Calculated properties

H adatom on a freestanding MoSi<sub>2</sub>N<sub>4</sub> monolayer by r2SCAN+rVV10 (remark: such values missed their lab check) -> transition level above valence band (+1/-1) 1.01 eV, transition level below conduction band (+1/-1) 0.89 eV, transition level relative to the vacuum level (+1/-1) -4.46 eV
α-quartz SiO2 (space group P3221), B on O's site by HSE06 (remark: the host's gap may be too narrow) -> transition level above valence band (0/-1) 5.35 eV, transition level below conduction band (0/-1) 2.47 eV, transition level above valence band (-1/-2) 6.24 eV, transition level below conduction band (-1/-2) 1.59 eV
hexagonal lanthana (space group P-3m1, trigonal), substitutional Ni on the La site (Ni<sub>La</sub>), energetically preferred configuration in each charge state by HSE06 (remark: not checked against measurements) -> transition level above valence band (0/-1) 1.68 eV, pressure coefficient of the transition level's height above the valence band (0/-1) 8 meV/GPa, pressure coefficient of the transition level's depth below the conduction band (0/-1) -2 meV/GPa
Mn_W–V_Se complex in free-standing monolayer 2H-WSe<sub>2</sub> by HSE06 (remark: such values missed their lab check) -> transition level above valence band (+1/0) 0.16 eV, transition level below conduction band (+1/0) 1.92 eV, transition level relative to the vacuum level (+1/0) -5.32 eV, transition level above valence band (0/-1) 1.32 eV, transition level below conduction band (0/-1) 0.76 eV, transition level relative to the vacuum level (0/-1) -4.16 eV
boron nitride (space group F-43m, cubic), substitutional P on the B site (P<sub>B</sub>) by r2SCAN with HSE06 band edges (remark: the host's gap may be too narrow) -> transition level above valence band (+1/0) 4.59 eV, transition level below conduction band (+1/0) 1.20 eV
alpha-aluminum oxide, Mo interstitial defect (Mo<sub>i</sub>) by r2SCAN with HSE06 band edges (remark: a lower state may be missing; less sure for a partly filled d or f shell; a charge may not be stable; the host's gap may be too narrow) -> transition level above valence band (0/-4) 7.88 eV, transition level below conduction band (0/-4) 0.23 eV
interstitial Y atom in amorphous hydrogenated silicon carbonitride, a-SiCN:H, containing 39 at.% H, average of the lowest-energy sites of the cells by HSE06 on r2SCAN geometries (remark: not checked against measurements; the glass is a bond-switching model) -> transition level above valence band (+3/+1) 0.76 eV, transition level above valence band (+1/0) 3.47 eV
Cl_ad on free-standing ML 2H-MoSe<sub>2</sub> by dielectric-dependent range-separated hybrid r2SCAN (remark: such values missed their lab check) -> transition level above valence band (+1/0) 0.37 eV, transition level below conduction band (+1/0) 2.06 eV, transition level relative to the vacuum level (+1/0) -5.61 eV, transition level above valence band (0/-1) 1.17 eV, transition level below conduction band (0/-1) 1.27 eV, transition level relative to the vacuum level (0/-1) -4.82 eV
HfSiO4 (space group I41/amd), B on Si's site by HSE06 (remark: a charge may not be stable; the host's gap may be too narrow; not checked against measurements) -> transition level above valence band (0/-1) 1.17 eV, transition level below conduction band (0/-1) 6.05 eV
extra aluminum atom in compacted amorphous SiO<sub>2</sub>, average of the lowest-energy sites of the cells by PBEsol on r2SCAN geometries (remark: not checked against measurements; the glass is a bond-switching model) -> transition level above valence band (+3/+1) 1.64 eV, transition level above valence band (+1/0) 4.10 eV
diamond-cubic Ge (space group Fd-3m), interstitial Mo by G₀W₀@r2SCAN + r2SCAN relaxation energies (remark: an unsure finite-size correction; a lower state may be missing; spin-orbit coupling matters here, and is left out; less sure for a partly filled d or f shell; not converged with the cell's size; not checked against measurements) -> transition level above valence band (+1/0) 0.42 eV
4H-silicon carbide (space group P6<sub>3</sub>mc, hexagonal), substitutional Gd on the C site (Gd<sub>C</sub>), at the 2a Wyckoff position with 4 Si nearest neighbours, average distance 1.89 Å by HSE06 (remark: the host's gap may be too narrow; not checked against measurements; 4f levels left out) -> transition level above valence band (+4/+3) 0.52 eV, transition level below conduction band (+4/+3) 2.62 eV, transition level above valence band (+3/+2) 1.23 eV, transition level below conduction band (+3/+2) 1.91 eV, transition level above valence band (+2/+1) 1.91 eV, transition level below conduction band (+2/+1) 1.23 eV
an extra Cu atom in organosilicate glass (SiCOH) with two methyl groups to three Si, mean over cells' lowest sites by DD-PBE0 on r2SCAN geometries (remark: not checked against measurements; the glass is a bond-switching model) -> transition level above valence band (+2/+1) 2.65 eV, transition level above valence band (+1/-1) 6.76 eV
2H-aluminum nitride, substitutional Mo on the Al site (Mo<sub>Al</sub>) by HSE06 (remark: less sure for a partly filled d or f shell; the host's gap may be too narrow) -> transition level above valence band (0/-1) 4.30 eV, transition level below conduction band (0/-1) 1.30 eV, transition level above valence band (-1/-2) 5.06 eV, transition level below conduction band (-1/-2) 0.53 eV
hexagonal gallium(III) nitride, substitutional W on the Ga site (W<sub>Ga</sub>), total magnetic moment 1 μB for q = +2 and 2 μB for q = +1 by HISS (remark: this method missed its lab check) -> transition level above valence band (+2/+1) 2.13 eV, transition level below conduction band (+2/+1) 1.92 eV
C-type yttria, substitutional Ba on the Y site (Ba<sub>Y</sub>), at the 8a Wyckoff position with 6 O nearest neighbours, average distance 2.28 Å by DD-RSH-CAM (remark: a charge may not be stable; the host's gap may be too wide; this method missed its lab check) -> transition level above valence band (+1/0) 1.81 eV, transition level below conduction band (+1/0) 5.27 eV, transition level above valence band (0/-1) 1.98 eV, transition level below conduction band (0/-1) 5.10 eV
Si2ON2 (space group Cmc21), Bi on Si's site by r2SCAN with HSE06 band edges + a polaron self-interaction correction (remark: spin-orbit coupling matters here, and is left out; a charge may not be stable; the host's gap may be too narrow; this method missed its lab check) -> transition level above valence band (0/-1) 2.77 eV, transition level below conduction band (0/-1) 3.85 eV
interstitial Pb in amorphous SiO<sub>2</sub>, average of the lowest-energy sites of the cells by PBEsol on r2SCAN geometries (remark: not checked against measurements; a learned potential made the glass) -> transition level above valence band (+2/+1) 2.53 eV, transition level above valence band (+1/0) 3.66 eV
scandium aluminum nitride ScAl<sub>7</sub>N<sub>8</sub> (space group Cm, monoclinic), substitutional As on the N site (As<sub>N</sub>), ordered alloy, Wyckoff position 2a, coordinated by 4 Al at an average distance of 1.94 Å by r2SCAN with HSE06 band edges (remark: an unsure finite-size correction; may be too deep; the carriers may be the host's own; a charge may not be stable; the host's gap may be too narrow) -> transition level above valence band (+6/+2) 0.49 eV, transition level below conduction band (+6/+2) 4.86 eV
orthorhombic tantalum(V) nitride, C interstitial defect (C<sub>i</sub>) by HSE06 (remark: a lower state may be missing; this method missed its lab check) -> transition level above valence band (+4/+2) 1.84 eV, transition level below conduction band (+4/+2) 0.43 eV, transition level above valence band (+2/-2) 1.89 eV, transition level below conduction band (+2/-2) 0.38 eV
monoclinic HfO2 (space group P21/c), Re on Hf's site, in its lowest form at each charge by HSE06 (remark: not checked against measurements) -> transition level above valence band (0/-1) 4.65 eV, pressure coefficient of the transition level's height above the valence band (0/-1) 12 meV/GPa, pressure coefficient of the transition level's depth below the conduction band (0/-1) -12 meV/GPa
Nb on W's site in free-standing monolayer 2H-WS2 by HSE06 (remark: depends on the cell's size; such values missed their lab check) -> transition level above valence band (+1/0) -0.25 eV, transition level below conduction band (+1/0) 2.61 eV, transition level relative to the vacuum level (+1/0) -6.37 eV
oxygen adatom on free-standing single-layer 1T-HfSe<sub>2</sub> by HSE06 (remark: the same atoms are lower as another defect; such values missed their lab check) -> transition level above valence band (0/-2) 1.54 eV, transition level below conduction band (0/-2) -0.18 eV, transition level relative to the vacuum level (0/-2) -4.59 eV
tetragonal BTO (space group P4mm, tetragonal), Cu interstitial defect (Cu<sub>i</sub>) by HSE06 (remark: the perfect host is probably unstable at 0 K; a lower state may be missing; less sure for a partly filled d or f shell; the host's gap is unsure; this method missed its lab check) -> transition level above valence band (+3/+2) 0.96 eV, transition level below conduction band (+3/+2) 2.40 eV, transition level above valence band (+2/+1) 2.61 eV, transition level below conduction band (+2/+1) 0.76 eV